DFT results

- ZrMoS$_4$ (space group P$\bar{6}$m2), neutral sulfur-on-molybdenum antisite, 24-atom supercell, referenced to the pure elements: DFT (LDA) (remark: doubtful: it includes the strain energy of another functional's geometry) defect formation energy 4.50 eV
- NaBaP (space group P-62m), (10-10) surface, 20.4 Å film: DFT (r2SCAN) electron affinity 1.47 eV
- (100) InAl$_2$P$_3$ surface (space group Imm2), film thickness 4.0 Å: DFT (LDA) (remark: doubtful: it includes the strain energy of another functional's geometry) surface energy 0.81 J/m2
- CdTeMoO$_6$ (space group P$\bar{4}$2$_1$m), 2D sheet, 2-layer stack: PBE+D3(BJ) mean electron mass 1.11 m_e
- Bi$_2$ScIn$_3$Sb$_2$Te$_{12}$, 2D sheet: PET-MAD-S 1.6 (machine-learned potential) energy of mixing from BiIn2SbTe6 and BiSc2SbTe6 as such sheets 0.902 meV/atom
- (010) ordered Hf$_{0.5}$Ti$_{0.5}$Ge surface (space group Amm2), film thickness 7.7 Å: DFT (LDA) density of states within about 0.2 eV of the Fermi level 0.784 states/eV per atom
- ordered Bi$_2$S$_{0.5}$Se$_{2.5}$ (space group C2/m), 2D sheet, 2-layer stack: HSE06@PBE computed band gap 0.86 eV
- ordered Ga$_{0.75}$Al$_{0.25}$N (space group Pm), neutral interstitial oxygen atom, 32-atom supercell, referenced to the pure elements: MACE-MPA-0 (machine-learned potential) defect formation energy 0.87 eV